bare molybdenum(110), inhibitor layer of acetylacetone (enol) (bound by Hacac → C5H7O2* + ½ H2), 0.7 molecules per nm² in a 1.54 nm² surface cell by r²SCAN+rVV10 (remark: this form may be reached only by further steps) => A_vdW/A_surface, with A_vdW the area covered by the molecules' van der Waals spheres 0.23, widest opening diameter 8.2 Å, average layer height above the surface, taken at the molecules' uppermost atoms 4.1 Å
bare W(110), inhibitor layer of pyridine (bound by pyridine → C5H4N* + ½ H2), 1.48 nm² cell, 0.7 molecules per nm² by r²SCAN+rVV10 => A_vdW/A_surface, with A_vdW the area covered by the molecules' van der Waals spheres 0.22, widest opening diameter 8.7 Å, average layer height above the surface, taken at the molecules' uppermost atoms 2.9 Å
non-crystalline HfO2 with 6.7 surface OH groups per square nanometer, inhibitor layer of pyridine (bound by pyridine → pyridine*), 0.8 molecules per nm² in a 1.19 nm² surface cell by r²SCAN+rVV10 (remark: one patch of a glass that a learned potential made; this layer may not form) => A_vdW/A_surface, with A_vdW the area covered by the molecules' van der Waals spheres 0.25, widest opening diameter 9.1 Å, average layer height above the surface, taken at the molecules' uppermost atoms 1.8 Å
bare Ru(0001), inhibitor layer of benzaldehyde (bound by benzaldehyde → C7H5O* + ½ H2), 1.57 nm² cell, 0.6 molecules per nm² by r²SCAN+rVV10 => A_vdW/A_surface, with A_vdW the area covered by the molecules' van der Waals spheres 0.26, widest opening diameter 8.0 Å, average layer height above the surface, taken at the molecules' uppermost atoms 2.6 Å
non-crystalline SiO2 with 4.1 surface OH groups per square nanometer, inhibitor layer of HCOOH (bound by HCOOH + OH* → CHO2* + H2O), 0.7 molecules per nm² in a 1.45 nm² surface cell by r²SCAN+rVV10 (remark: one patch of a glass that a learned potential made; the slab has a lower form) => A_vdW/A_surface, with A_vdW the area covered by the molecules' van der Waals spheres 0.10, widest opening diameter 12.0 Å, average layer height above the surface, taken at the molecules' uppermost atoms 1.3 Å
amorphous Al2O3 with 7.2 OH per nm², inhibitor layer of imidazole (bound by imidazole → imidazole*), 1.11 nm² cell, 0.9 molecules per nm² by r²SCAN+rVV10 (remark: one patch of a glass that a learned potential made; the slab has a lower form) => A_vdW/A_surface, with A_vdW the area covered by the molecules' van der Waals spheres 0.18, widest opening diameter 8.6 Å, average layer height above the surface, taken at the molecules' uppermost atoms 3.7 Å
a-Si3N4 slab terminated by NH2 (4.3 nm⁻²) and NH (4.3 nm⁻²), inhibitor layer of dichlorodimethylsilane (bound by SiMe2Cl2 + H* → SiC2H6Cl* + HCl), 0.9 molecules per nm² in a 1.16 nm² surface cell by r²SCAN+rVV10 (remark: one patch of a glass that a learned potential made; the slab has a lower form) => A_vdW/A_surface, with A_vdW the area covered by the molecules' van der Waals spheres 0.28, widest opening diameter 8.1 Å, average layer height above the surface, taken at the molecules' uppermost atoms 3.4 Å
bare Cu(111), inhibitor layer of acetic acid (bound by AcOH → C2H3O2* + ½ H2), 1.48 nm² cell, 0.7 molecules per nm² by r²SCAN+rVV10 => A_vdW/A_surface, with A_vdW the area covered by the molecules' van der Waals spheres 0.11, widest opening diameter 10.7 Å, average layer height above the surface, taken at the molecules' uppermost atoms 4.5 Å
clean TiN(100), inhibitor layer of imidazole (bound by imidazole → C3H3N2* + ½ H2), 0.6 molecules per nm² in a 1.78 nm² surface cell by r²SCAN+rVV10 => A_vdW/A_surface, with A_vdW the area covered by the molecules' van der Waals spheres 0.15, widest opening diameter 12.4 Å, average layer height above the surface, taken at the molecules' uppermost atoms 3.2 Å